Computed values

At the r2SCAN+D3(BJ) level, the (11-20) facet of ScY<sub>2</sub>AlO<sub>6</sub> (P-6m2) (3.5 Å film) shows an electron affinity of 2.01 eV.